We ran r²SCAN on tetragonal Al₃Nb (#139) (D022 structure, uniaxial tension along [100] at a constant hydrostatic tension of 2 GPa, all other stress components relaxed, stress and strain measured from the hydrostatic state) and found that its Nb-Al bond length (most elongated bond of this type) under a tensile strain of 12.5% is 3.071 Å.